First-principles data

We ran r²SCAN+rVV10 on GaCH₃Te (C2, no. 5) and found that its net magnetization is 0.00 μB/atom.